1. RaHf(AsO4)2 (C2/m): r2SCAN shifted to the HSE06 gap refractive index n along [010] at λ = 589 nm 1.72, n(589 nm) at 11° from the a axis 1.74, principal refractive index at 589 nm (axis inclined 15° to c) 1.76
2. Eu2SiO3Cl2 (I4/m): r2SCAN shifted to the HSE06 gap RI at 589 nm (polarization ⊥ c) 1.84, refractive index n in the crystallographic c direction at λ = 589 nm 1.82
3. Mg3InGaO6 (R3m, rhombohedral): r2SCAN shifted to the HSE06 gap RI at 589 nm (polarization ⊥ c) 1.81, refractive index n in the crystallographic c direction at λ = 589 nm 1.79
4. AlVWO6 (P-31c, trigonal): r2SCAN+U shifted to the HSE06 gap RI at 589 nm (polarization ⊥ c) 2.37, refractive index n in the crystallographic c direction at λ = 589 nm 2.31
5. C16H12Cd3N2O16 (P-1, triclinic): r2SCAN+rVV10 shifted to the HSE06 gap n(589 nm) at 23° from the a axis 1.60, principal refractive index at 589 nm (axis inclined 17° to c) 1.89, refractive index at 589 nm in a direction 27° from the b axis 1.91
6. SrPb(CN2)Cl2 (Cm, monoclinic): r2SCAN shifted to the HSE06 gap principal refractive index at 589 nm (axis inclined 21° to c) 1.91, refractive index n along [010] at λ = 589 nm 1.93, n(589 nm) at 13° from the a axis 2.27
7. Ba2ZnSb2 (Ibam, orthorhombic): r2SCAN+rVV10 shifted to the HSE06 gap a-axis refractive index at 589 nm 3.93, refractive index n along [010] at λ = 589 nm 3.98, refractive index n in the crystallographic c direction at λ = 589 nm 3.62
8. C14H14N2O3 (P-1, triclinic): r2SCAN+rVV10 shifted to the HSE06 gap principal refractive index at 589 nm (axis close to the bc-plane normal) 1.55, principal refractive index at 589 nm (axis inclined 43° to c) 1.92, refractive index at 589 nm in a direction 46° from the b axis 2.30
9. Cs2NaTlI4 (P2/m): r2SCAN shifted to the HSE06 gap+SOC refractive index n for 589 nm light polarised almost normal to the a–b plane 1.96, refractive index n along [010] at λ = 589 nm 1.98, n(589 nm) at 7° from the a axis 1.99
10. SrAg2SnSe2S2 (C2, monoclinic): r2SCAN+rVV10 shifted to the HSE06 gap principal refractive index at 589 nm (axis close to the bc-plane normal) 2.67, principal refractive index at 589 nm (axis inclined 5° to c) 3.02, refractive index n along [010] at λ = 589 nm 3.06
11. PbTiWO6 (P-31c, trigonal): r2SCAN shifted to the HSE06 gap RI at 589 nm (polarization ⊥ c) 2.40, refractive index n in the crystallographic c direction at λ = 589 nm 2.37
12. K2SnF6·H2O (Fddd, orthorhombic): r2SCAN shifted to the HSE06 gap a-axis refractive index at 589 nm 1.39, refractive index n along [010] at λ = 589 nm 1.41, refractive index n in the crystallographic c direction at λ = 589 nm 1.40
13. Na2PaNpN4 (P2/m, monoclinic): r2SCAN shifted to the HSE06 gap principal refractive index at 589 nm (axis close to the bc-plane normal) 2.20, principal refractive index at 589 nm (axis inclined 9° to c) 2.87, refractive index n along [010] at λ = 589 nm 2.99
14. LiCo2O4 (C2/c, monoclinic): r2SCAN+U shifted to the HSE06 gap principal refractive index at 589 nm (axis inclined 10° to c) 2.63, n(589 nm) at 34° from the a axis 2.81, refractive index n along [010] at λ = 589 nm 2.87
15. Nb2CoIrGe2 (Pm, monoclinic): r2SCAN shifted to the HSE06 gap refractive index n along [010] at λ = 589 nm 5.43, principal refractive index at 589 nm (axis inclined 30° to c) 5.46, n(589 nm) at 40° from the a axis 5.51
16. Cs3LaAc2S6 (C2/m): r2SCAN+rVV10 shifted to the HSE06 gap RI (λ = 589 nm, ⊥ ab plane) 2.12, a-axis refractive index at 589 nm 2.21, refractive index n along [010] at λ = 589 nm 2.21